{"compound": "interstitial O in amorphous InGaZnO4", "system": "charge 0, as a peroxide ion, with O bonded to Ga at 1.99 Å, Zn at 2.06 Å, In at 2.30 Å, and O bonded to Zn at 1.99 Å, Zn at 2.20 Å", "method": "DFT (r2SCAN)", "remark": "a learned potential made the glass; the holes would rather be in the valence band", "distance between the two bonded oxygen atoms [angstrom]": 1.501, "wavenumber of the highest harmonic normal mode of the defect in a frozen host [cm⁻¹]": 827, "⟨q_Bader⟩ of those O atoms [e]": -0.72}